Computed values

Compound, Space group, Case, Functional, Result
LaIrIn2, "Cmcm, #63", -, HSE, cell volume per atom 23.3 Å³/atom
TiNbRu4Al2, Pmm2, -, SevenNet-l3i5 (machine-learned potential), cell volume per atom 14.9 Å³/atom
La4Pd2Zn2BC, "I4/mmm, #139", -, HSE, mean density of states in a window of roughly ±0.2 eV centred on E_F 0.471 states/eV per atom
Zr8FeNi3, P422, -, MACE-MPA-0 (machine-learned potential), isotropic shear modulus μ (Hill approximation) 28.68 GPa; VRH Young's modulus 79.63 GPa; highest zone-center phonon frequency of the computed cell 213.2 cm⁻¹; Zr2Ni–Zr2Fe mixing energy (I4/mcm endmembers as reference) -1.336 meV/atom; Poisson's ratio from the Hill-averaged bulk and shear moduli 0.388; polycrystalline longitudinal sound velocity 4.691 km/s
SrCaNCl, "R-3m, #166", -, GGA-PBEsol, computed bandgap energy 1.98 eV
ordered Ge0.75Si0.25, "R3m, #160", +1% (0001) biaxial strain, rMS-RPBEl, strain energy 2.452 meV/atom; avg. in-plane stress (+ = tension) 1.790 GPa
ordered Sr0.5Ca1.5Zn, "P4mm, #99", -, PBEsol+U, mean density of states in a window of roughly ±0.2 eV centred on E_F 0.778 states/eV per atom
RbGaH4, "F-43m, #216", -, r²SCAN, heat of formation -0.24 eV per atom